{"compound": "Ca2VGeO6", "space_group": "P4/mmm", "method": "GGA-PBE", "density of states N(E) averaged over approximately EF ± 0.2 eV [states/eV per atom]": 0.197, "electron spin polarization in an energy window around EF [%]": 87.16, "maximum site-projected spin moment [μB]": 1.073}
{"compound": "monoclinic Ge6S3Se2Te", "space_group": "No. 10", "method": "PET-OMat-S (machine-learned potential)", "frequency of the lowest Γ-point optical mode (negative values denote imaginary frequencies) [cm⁻¹]": -128.7}
{"compound": "monoclinic titanium orthosilicate (TiSiO4)", "space_group": "No. 3", "method": "GGA-PBEsol", "cell volume per atom [Å^3/atom]": 15.9}
{"compound": "MgCdV2O7", "space_group": "Ima2", "method": "PBE+U", "total magnetic moment per atom [Bohr magnetons per atom]": 0.00}
{"compound": "hexagonal Cu6PtCo", "space_group": "No. 187", "method": "GGA-PBE", "formation energy from the elements [eV per atom]": 0.05}
{"compound": "rhombohedral ordered Ga0.5Al0.5As", "space_group": "No. 160", "system": "-2.4% biaxial strain in the (0001) plane", "method": "GW (G0W0@PBE)", "computed lowest direct band-gap energy E_dir [eV]": 2.112}
{"compound": "rhombohedral ordered Ga0.8Al0.2N", "space_group": "No. 166", "system": "on the lattice of Sc4AlN5", "method": "r²SCAN", "computed E_gap [eV]": 0.71, "observed": "Ga0.8Al0.2N (alloy, P63mc): optical gap 3.88 eV (film, n-type, on sapphire, from transmission cut-off near 320 nm, nominal composition, optical transmission)"}
{"compound": "Ta4CN", "space_group": "P-3", "method": "PBE+rVV10L", "remark": "doubtful: it includes the strain energy of another functional's geometry", "formation energy from the elements [eV per atom]": -0.81}
{"compound": "CPb3", "space_group": "P-4m2", "method": "LDA", "remark": "doubtful", "average vF [10⁵ m/s]": 5.620}
{"compound": "hexagonal ordered Ge0.5Si0.5O2", "space_group": "No. 186", "method": "LDA", "remark": "doubtful: it includes the strain energy of another functional's geometry", "formation energy from the elements [eV per atom]": -2.45}
{"compound": "trigonal Sn2CuAu", "space_group": "No. 164", "system": "+1.6% biaxial strain in the (0001) plane, other dimensions held", "method": "GGA-PBE", "density of states N(E) averaged over approximately EF ± 0.2 eV [states/eV per atom]": 0.351, "average vF [10⁵ m/s]": 10.85, "strain-induced change in total energy [meV/atom]": 5.206, "average in-plane stress (tensile positive) [GPa]": 2.448}
{"compound": "layered perovskite rubidium lanthanum tantalate", "system": "+1% biaxial strain in the (110) plane", "method": "PET-OMAD-S (machine-learned potential)", "strain-induced change in total energy [meV/atom]": 1.253, "average in-plane stress (tensile positive) [GPa]": 1.253}
{"compound": "rhombohedral In3Au2Pd", "space_group": "No. 160", "system": "at 4 GPa", "method": "GGA-PBEsol", "density of states N(E) averaged over approximately EF ± 0.2 eV [states/eV per atom]": 0.400}
{"compound": "tetragonal ordered PbZr0.5Ti0.5O3", "space_group": "No. 123", "method": "GGA-PBEsol", "formation energy from the elements [eV per atom]": -2.45}
{"compound": "hexagonal Y5Si3Ge", "space_group": "No. 193", "method": "r²SCAN", "computed E_gap [eV]": 0.00}
{"compound": "KLaHfZrO6", "space_group": "F-43m", "method": "GGA-PBEsol", "cell volume per atom [Å^3/atom]": 13.9}
{"compound": "orthorhombic MoHf2NbC4", "space_group": "No. 35", "method": "GGA-PBEsol", "cell volume per atom [Å^3/atom]": 11.7}
{"compound": "tetragonal PdBaF4", "space_group": "No. 140", "system": "-2.25% biaxial strain in the (110) plane", "method": "GGA-PBE", "lattice parameter a [Å]": 6.283, "cell length c [Å]": 10.77, "calculated density [g/cm³]": 5.002, "average nearest-neighbour interatomic distance [Å]": 2.106, "shortest Pd–X distance (X in the first shell) [Å]": 1.991, "first-shell Pd bond distance (max.) [Å]": 1.995, "observed": "unstrained PdBaF4 (KBrF4 type, I4/mcm): a = 6.12, c = 10.981 Å, density 5.16 g/cm³ (X-ray)"}
{"compound": "Pb2TiRuO6", "space_group": "I4/m", "system": "-0.8% uniaxial strain along [001]", "method": "GGA-PBEsol", "density of states N(E) averaged over approximately EF ± 0.2 eV [states/eV per atom]": 0.322, "electron spin polarization in an energy window around EF [%]": -47.94, "maximum site-projected spin moment [μB]": 1.303, "strain-induced change in total energy [meV/atom]": 0.614, "uniaxial stress (tension positive) [GPa]": -1.774}
{"compound": "rhombohedral AgAu", "space_group": "No. 166", "method": "MS2", "density of states N(E) averaged over approximately EF ± 0.2 eV [states/eV per atom]": 0.273, "average vF [10⁵ m/s]": 13.47}
{"compound": "PtNiAl3", "space_group": "P3m1", "system": "-0.8% uniaxial strain along [1-100]", "method": "GGA-PBE", "density of states N(E) averaged over approximately EF ± 0.2 eV [states/eV per atom]": 0.216, "strain-induced change in total energy [meV/atom]": 0.548, "uniaxial stress (tension positive) [GPa]": -1.472}
{"compound": "RuNi2Si6", "space_group": "P-3m1", "method": "SCAN", "density of states N(E) averaged over approximately EF ± 0.2 eV [states/eV per atom]": 0.224}
{"compound": "ilmenite-type LiAsO3", "space_group": "R-3", "system": "-0.8% biaxial strain in the (0001) plane", "method": "PBEsol+D3(BJ)", "computed E_gap [eV]": 3.84}
{"compound": "Sr2TiRuO6", "space_group": "P4/mmm", "system": "-1.2% biaxial strain in the (100) plane", "method": "r²SCAN", "computed E_gap [eV]": 0.00}